{"formula": "clean tungsten (110) surface", "case": "reaction Hf(NEtMe)4 → C12H31HfN4* + H* (by C-H scission; Hf(NEtMe)4 = tetrakis(ethylmethylamido)hafnium) at a full inhibitor layer of bis(dimethylamino)dimethylsilane (bound by SiMe2(NMe2)2 → SiC4H12N* + C2H6N*; 1.3 per nm²), cell footprint 1.48 nm², gas pressure set to 10 Pa", "xc": "transition-state theory on optB88-vdW//r2SCAN+rVV10", "remark": "not checked against measurements; a product has no bond to the surface, and might desorb; an unconfirmed saddle; with estimated vibrations", "log10 k_r (reverse reaction, k_r in s⁻¹) at 250 °C": 4.1}